DFT results

## clean β-Ga$_{2}$O$_{3}$(010) slab, ordered monolayer of the amine C8H19N (R-NH2 → RNH2*, R = octyl), 2.91 molecules per nm², 2 per cell
rev-vdW-DF2 results
remark: this kind of calculation missed its lab check; such tilts were far too large; includes a rearrangement of the surface
mean tilt of the tails from the surface normal: 62.5 degrees

## unmodified HfO$_{2}$(001) in the monoclinic phase, ordered monolayer of the carboxylic acid C8H8O2 (R-COOH → RCOO* + H*, R = benzyl, H* on a surface anion), 2.53 molecules per nm², 2 per cell
rev-vdW-DF2 results
remark: this kind of calculation missed its lab check; such tilts were far too large; includes a rearrangement of the surface
mean tilt of the tails from the surface normal: 61.5 degrees

## (111) face of bare palladium, ordered monolayer of the amine C4H11N (R-NH2 → RNH2*, R = butyl), 4.36 molecules per nm², 2 per cell
rev-vdW-DF2 results
remark: this kind of calculation missed its lab check; r2SCAN+rVV10's magnetism here may be an artefact; such tilts were far too large
mean tilt of the tails from the surface normal: 49.5 degrees

## (100) face of bare copper, ordered monolayer of the carboxylic acid C12H25NO2 (R-COOH → RCOO* + ½ H2, R = 11-aminoundecyl), 4.51 molecules per nm², 2 per cell
rev-vdW-DF2 results
remark: this kind of calculation missed its lab check; such tilts were far too large
mean tilt of the tails from the surface normal: 34.5 degrees

## (111) face of bare iridium, ordered monolayer of the thiol C6H5F9S (R-SH → RS* + ½ H2, R = 1H,1H,2H,2H-perfluorohexyl), 3.14 molecules per nm², 2 per cell
rev-vdW-DF2 results
remark: this kind of calculation missed its lab check; such tilts were far too large
mean tilt of the tails from the surface normal: 44.5 degrees

## clean rutile TiO$_{2}$(110) slab, ordered monolayer of the sulfonic acid C6H6O3S (R-SO3H → RSO3* + H*, R = phenyl, H* on a surface anion), 3.49 molecules per nm², 2 per cell
rev-vdW-DF2 results
remark: this kind of calculation missed its lab check; sensitive to the slab's thickness; such tilts were far too large
mean tilt of the tails from the surface normal: 38 degrees

## (0001) face of bare rhenium, ordered monolayer of the carboxylic acid C19H38O2 (R-COOH → RCOO* + ½ H2, R = octadecyl), 4.36 molecules per nm², 2 per cell
rev-vdW-DF2 results
remark: this kind of calculation missed its lab check; such tilts were far too large
mean tilt of the tails from the surface normal: 40 degrees

## bare AlN(10-10), ordered monolayer of the thiol C6HF5S (R-SH → RS* + H*, R = pentafluorophenyl, H* on a surface anion), 3.24 molecules per nm², 2 per cell
rev-vdW-DF2 results
remark: this kind of calculation missed its lab check; such tilts were far too large
mean tilt of the tails from the surface normal: 66 degrees

## bare TiN(100), ordered monolayer of the thiol C6HF5S (R-SH → RS* + ½ H2, R = pentafluorophenyl), 3.2 molecules per nm², 2 per cell
rev-vdW-DF2 results
remark: this kind of calculation missed its lab check; such tilts were far too large
mean tilt of the tails from the surface normal: 44.5 degrees

## bare MgO(100), ordered monolayer of the thiol C6H6S (R-SH → RS* + H*, R = phenyl, H* on a surface anion), 3.79 molecules per nm², 2 per cell
rev-vdW-DF2 results
remark: this kind of calculation missed its lab check; such tilts were far too large; protons moved, so the layer isn't quite the equation's product
mean tilt of the tails from the surface normal: 46 degrees

## 4H-SiC(0001), with one OH on each top Si atom, ordered monolayer of the aminosilane C10H17NSi (O-H* + R-SiMe2(NMe2) → O-SiMe2R* + HNMe2, R = phenyl), 3.05 molecules per nm², 2 per cell
rev-vdW-DF2 results
remark: this kind of calculation missed its lab check; on the hexagonally stacked one of this polytype's two terraces; such tilts were far too large
mean tilt of the tails from the surface normal: 31 degrees

## bare GaN(10-10), ordered monolayer of the phosphonic acid C12H27O3P (R-PO(OH)2 → RPO3H* + H*, R = dodecyl, H* on a surface anion), 2.43 molecules per nm², 2 per cell
rev-vdW-DF2 results
remark: this kind of calculation missed its lab check; such tilts were far too large; protons moved, so the layer isn't quite the equation's product
mean tilt of the tails from the surface normal: 63.5 degrees

## (110) face of bare tantalum, ordered monolayer of the alkyne C8H6 (R-C≡CH → RCC* + ½ H2, R = phenyl), 5.21 molecules per nm², 2 per cell
rev-vdW-DF2 results
remark: this kind of calculation missed its lab check; such tilts were far too large
mean tilt of the tails from the surface normal: 9.5 degrees

## clean rutile SnO$_{2}$(110) slab, ordered monolayer of the phosphonic acid C8H19O3P (R-PO(OH)2 → RPO3H* + H*, R = octyl, H* on a surface anion), 4.66 molecules per nm², 2 per cell
rev-vdW-DF2 results
remark: this kind of calculation missed its lab check; sensitive to the slab's thickness; such tilts were far too large; not every molecule is bonded to the surface; a proton has passed between the heads, so the equation gives their average form
mean tilt of the tails from the surface normal: 31.5 degrees

## (111) face of bare nickel, ordered monolayer of the carboxylic acid C7HF5O2 (R-COOH → RCOO* + ½ H2, R = pentafluorophenyl), 3.21 molecules per nm², 2 per cell
rev-vdW-DF2 results
remark: this kind of calculation missed its lab check; such tilts were far too large
mean tilt of the tails from the surface normal: 7 degrees

## unpassivated θ-TaN(0001), Ta-terminated, ordered monolayer of the amine C12H27N (R-NH2 → RNH2*, R = dodecyl), 5.38 molecules per nm², 2 per cell
rev-vdW-DF2 results
remark: this kind of calculation missed its lab check; such tilts were far too large
mean tilt of the tails from the surface normal: 26 degrees